Calculated properties

At the r2SCAN meta-GGA level, rhombohedral NaSnS₂ in R3̄m shows a density of states at the Fermi level of 0.58 per eV per atom.
At the r2SCAN meta-GGA level, monoclinic HfZrPd₃ in C2/m shows a density of states at the Fermi level of 0.62 per eV per atom.
According to r2SCAN meta-GGA, orthorhombic CaPd₅Ga₂ in Immm has a density of states at the Fermi level of 0.27 per eV per atom.
At the r2SCAN meta-GGA level, orthorhombic Ta₂Nb₃W₃ in Immm shows a density of states at the Fermi level of 0.79 per eV per atom.
At the r2SCAN meta-GGA level, tetragonal Ca₅Zn₄Ga in P4/mmm shows a density of states at the Fermi level of 0.57 per eV per atom.
At the r2SCAN meta-GGA level, orthorhombic Zr₂Zn₂Ga in Cmmm shows a density of states at the Fermi level of 0.43 per eV per atom.
At the r2SCAN meta-GGA level, LaNi2Pt3 in P6/mmm shows a density of states at the Fermi level of 0.76 per eV per atom.
At the r2SCAN meta-GGA level, hexagonal CeNi₃ in P6₃/mmc shows a density of states at the Fermi level of 0.91 per eV per atom.
At the r2SCAN+U level, cubic YAg₃Ni₄O₁₂ in Im3̄ shows a density of states at the Fermi level of 0.15 per eV per atom.
At the r2SCAN meta-GGA level, Ca2CuAl in Amm2 shows a density of states at the Fermi level of 0.69 per eV per atom.
At the r2SCAN meta-GGA level, tetragonal MgZn₂Al₂ in I4/mmm shows a density of states at the Fermi level of 0.24 per eV per atom.
According to r2SCAN meta-GGA, orthorhombic La₂Ni₂Ga in Cmmm has a density of states at the Fermi level of 0.62 per eV per atom.
According to r2SCAN meta-GGA, orthorhombic MgPd₄P₂ in Cmmm has a density of states at the Fermi level of 0.33 per eV per atom.
According to r2SCAN meta-GGA, ZnIn2Sn in P4/mmm has a density of states at the Fermi level of 0.45 per eV per atom.
According to r2SCAN meta-GGA, hexagonal ordered LaGa₁.₅Al₁.₅ in P6̄m2 has a density of states at the Fermi level of 0.31 per eV per atom.
According to r2SCAN meta-GGA, monoclinic Ti₂Mo₄Al₃C₃ in C2/c has a density of states at the Fermi level of 0.43 per eV per atom.